Computed values

1,3-dimethylimidazol-2-ylidene adsorbed on Mo(110), with half a layer of O in threefold hollows (2×1), coverage 0.89 per nm², intact by rev-vdW-DF2 => shortest bond from adsorbate C to surface Mo 2.29 Å